{"compound": "diamond cubic Si", "space_group": "#227", "system": "substitutional Sc atom (Sc_Si), in its lowest form at each charge", "method": "DD-r²SCAN", "isotropic principal value of the elastic dipole (positive if it expands the crystal) (charge -1, Fermi level at the valence band top) [eV]": 9.3}
{"compound": "NiSi2", "space_group": "Fm-3m", "system": "Ni on Si's site", "method": "RPBE", "remark": "not checked against measurements", "isotropic principal value of the elastic dipole (positive if it expands the crystal) [eV]": -6.1}